Crystal & Symmetry & System & Theory & Remark & Result & experiment \\
\hline
Ga9Al6P3As11Te & P1 & - & hybrid DFT (HSE06) & - & computed widest gap near the Fermi level 1.866 eV; computed gap between filled and empty levels 0.000 eV & - \\
monoclinic K$_{2}$HOBr (100) surface & #11 & 19.0-Å-thick slab & SCAN & - & electron affinity 0.7 eV & - \\
FePd3 & R-3m & (11-20) surface, 4.1 Å film & hybrid DFT (HSE06) & doubtful: the cells may be in different spin or electronic states, so their differences needn't come from the stated change & density of states within about 0.2 eV of the Fermi level 0.336 states/eV per atom; spin polarisation near the Fermi level -26.41 %; largest spin moment on one atom 3.483 μB & - \\
rock-salt lead telluride & - & vanadium replacing Pb, 1/16 substitution & DD-RSH-CAM & - & computed widest gap near the Fermi level 1.187 eV; computed gap between filled and empty levels 1.187 eV; net spin moment of the cell 3 μB; largest spin moment on one atom 2.722 μB & undoped PbTe (cubic, Fm-3m): band gap 0.31 eV (298 K) \\
TaRh$_{3}$ & - & slab model of the (111) surface, about 11 Å thick, with palladium in place of the outermost rhodium & WC & - & density of states within about 0.2 eV of the Fermi level 0.771 states/eV per atom & - \\
La$_{6}$Ag$_{5}$Al & - & slab model of the (010) surface, ~8 Å thick ({110} of the parent cubic lattice), outermost Ag replaced by Mg & hybrid DFT (HSE06) & doubtful & density of states within about 0.2 eV of the Fermi level 0.930 states/eV per atom & - \\
tetragonal ZrCo$_{2}$Zn & #123 & Mg replacing Zn (Mg$_{\mathrm{Zn}}$), 1/8 substitution & DFT (r2SCAN) & - & density of states within about 0.4 eV of the Fermi level 0.309 states/eV per atom & - \\
trigonal MgI$_{2}$ (magnesium iodide) & #156 & freestanding sheet, number of layers: 4 & PBEsol+D3(BJ) & - & electron affinity 2.8 eV & - \\
hexagonal V$_{3}$S$_{4}$ (trivanadium tetrasulfide) & #176 & Cl replacing S (Cl$_{\mathrm{S}}$) (4-fold site), 1/16 substitution & DFT (r2SCAN) & - & substitution energy 0.2 eV & - \\
VP4 & C2/c & (001) surface, 10.8 Å film & PET-MAD-S 1.6 (machine-learned potential) & - & surface energy 0.9 J/m² & - \\
monoclinic MgAgCl$_{3}$ & #11 & - & DFT (PBEsol) & - & volume 23 Å³ per atom & - \\
SrPdZnSn$_{2}$ & - & slab model of the (100) surface, around 9 Å in thickness, indices relative to the ordered structure's axes, outermost Pd exchanged for Pt & DFT (LDA) & - & work function 3.7 eV & - \\
AgInBi & Immm & (001) surface, 11.7 Å film & DFT (r2SCAN) & - & computed band gap 0.0 eV & - \\
Y3NbRu4 & P4/mmm & Co substituting for Ru (8-fold site), 1 in 16 & DFT (PBEsol) & - & density of states within about 0.4 eV of the Fermi level 0.548 states/eV per atom & - \\
orthorhombic HfTiZr$_{2}$Co$_{2}$Si$_{4}$ & #21 & - & DFT (LDA) & - & computed band gap 0.0 eV & - \\
orthorhombic Ag$_{2}$In$_{4}$AsPTe$_{4}$ & #21 & - & LAK & - & electron effective mass 0.06 electron masses & - \\